At the r2SCAN+rVV10 level, the Pd2B(010)/rhombohedral BaTiO3(11-20) interface (remark: this method failed a lab check: work of separation) shows an ideal work of separation of 1.31 J/m2.
According to r2SCAN+rVV10, the ZnSnP2(100)/cubic CdS(100) interface, coincidence cell 2 has a minimum distance across the interface of 2.39 Å.
According to r2SCAN with HSE06 band edges, the a-Al2O3–AlHf interface (remark: a learned potential made the glass; doubtful) has a ΦBp of 4.619 eV.
At the HSE06 with spin–orbit coupling level, the interface of Ge0.40625Si0.59375 with Ge0.25Si0.75 on Si(001) shows a CBM of Ge0.25Si0.75 relative to Ge0.40625Si0.59375 of -0.060 eV, a VBM of Ge0.40625Si0.59375 relative to Ge0.25Si0.75 of 0.164 eV, a calculated band gap of Ge0.40625Si0.59375 of 0.831 eV and a calculated band gap of Ge0.25Si0.75 of 0.935 eV.